With r²SCAN, we obtain for an O atom (bonded to 2 Ga; 2.90 Å from the defect) at an O vacancy holding one H (charge +1; as H on metal; the missing O was bonded to 2 In and 1 Zn; nearest metals Zn at 1.9 Å, In at 2.1 Å, In at 2.3 Å, Ga at 3.2 Å and Ga at 3.3 Å) in a-InGaZnO$_4$ model prepared by cooling at 270 K/ps (remark: such values missed their lab check; a learned potential made the glass) a C_Q(¹⁷O) of 4.66 MHz and an asymmetry parameter of the nuclear quadrupole interaction of 0.83.
Calculations on an O atom (bonded to 1 In, 2 Ga and 1 Zn; 2.49 Å from the defect) at an O vacancy holding one H (charge +1; as H on metal; the missing O was bonded to 1 In and 2 Ga; nearest metals Ga at 1.8 Å, In at 2.2 Å, Ga at 2.9 Å, Ga at 3.4 Å and Ga at 3.6 Å) in amorphous mixed oxide of indium, gallium and zinc in the atomic proportions 2:3:1 with LAK on r2SCAN geometries (remark: such values missed their lab check; a learned potential made the glass; includes a lasting rearrangement of the glass) yield a C_Q(¹⁷O) of 2.60 MHz.
With r2SCAN with semicore states, we obtain for an O atom (bonded to 2 In and 1 Ga at 1.93 to 2.19 Å) in amorphous mixed oxide of indium, gallium and zinc in the atomic proportions 2:1:3 (no defects, quench #2) (remark: such values missed their lab check; a learned potential made the glass) a C_Q(¹⁷O) of 3.36 MHz.
With LAK on r2SCAN geometries, we obtain for an O atom (bonded to 1 In and 2 Ga; 3.60 Å from the defect) at an O vacancy (charge +2; the missing O was bonded to 2 In and 1 Ga; nearest metals In at 2.0 Å, In at 2.4 Å, Ga at 2.6 Å, Ga at 3.0 Å and Ga at 3.4 Å) in amorphous In-Ga-Zn oxide (In:Ga:Zn = 3:2:1) (remark: such values missed their lab check; a learned potential made the glass) a C_Q(¹⁷O) of 5.49 MHz.